First-principles data

Q: What does rev-vdW-DF2//r2SCAN+rVV10 give for the etch step *MoCl2 + *Cl → MoCl3(g) (the Mo is an adatom, and takes Cl from the terrace) on Mo(110) with 5.4 Cl per nm² on its terrace (1.12 nm² cell) (remark: not checked against measurements; the open-shell product is less sure)?
A: The reaction energy (to the separated products) is 5.25 eV and the desorption energy of the gaseous product (from its lowest adsorbed form found) is 4.71 eV.

Q: What does HSE06-D3(BJ)//r2SCAN+rVV10 give for the reaction SiH2* → SiH* + H* (decomposition of an adsorbed fragment; the group's H moves to a surface Si atom that is bonded to its site) bridging neighbouring atoms of two dimers in one row (Si and Si) on otherwise clean silicon (001)-2×1 surface with one germanium atom just beneath the site (2.36 nm² supercell) (remark: not checked against measurements; a state with two lone dangling bonds may have a lower, spin-polarized form)?
A: The reaction energy is 0.30 eV.

Task: estimate the RPBE//rev-vdW-DF2 result for the reaction Ru(cyclo[C(CHCH3)CHCHCHCH])(EtCp)* → Ru(EtCp)* + cyclo[C(CHCH3)CHCHCHCH]* on Ru(10-11) (remark: this method puts whole depositions too far uphill).
Answer: reaction energy (each species adsorbed separately) -1.19 eV

Q: What does r2SCAN+rVV10//rev-vdW-DF2 give for bond scission in SiIOH* yielding SiOH* + I* on hexagonal MoSi2(10-11) terminated by Si atoms (remark: not checked against measurements; the surface itself rearranges)?
A: The reaction energy (each species adsorbed separately) is -0.61 eV.

Task: estimate the optB88-vdW//r2SCAN+rVV10 result for the reaction [C4H9S]* + Hf(NEtMe)4 → NEtMe* + [C4H9S]Hf(NEtMe)3* (Hf(NEtMe)4 = tetrakis(ethylmethylamido)hafnium) at a full inhibitor layer of butanethiol (bound by BuSH → C4H9S* + ½ H2; 6.1 per nm²) on clean Cu(111) surface (surface cell area 1.48 nm²) (remark: not checked against measurements; a product has no bond to the surface, and might desorb; a surface atom is drawn up, over an unknown barrier).
Answer: reaction energy (from the separated reactants to the adsorbed products) 0.95 eV

Q: What does rev-vdW-DF2//r2SCAN+rVV10 give for the reaction IMe → C5H7N2* + H* (by C-H scission; IMe = 1,3-dimethylimidazol-2-ylidene) on clean W(110) surface (surface cell area 1.13 nm²) (remark: not checked against measurements)?
A: The reaction energy (from the separated reactants to the adsorbed products, with the surface annealed) is -3.88 eV.

Q: What does r2SCAN+rVV10//rev-vdW-DF2 give for hydrogen transfer from CH3CHCH* to the Sc/Si-terminated ScSi(010) surface (c < a < b axis convention) to give CH3CCH* and H* (remark: not checked against measurements; the program warned about an electronic state)?
A: The reaction energy (each species adsorbed separately) is 0.29 eV.

Q: What does optB88-vdW//rev-vdW-DF2 give for the reaction CH3CH2C(O)CHCHCHCH* → CH3CH2C(O)CCHCHCH* + H* on Co(0001) (remark: not checked against measurements)?
A: The reaction energy (each species adsorbed separately) is -0.08 eV.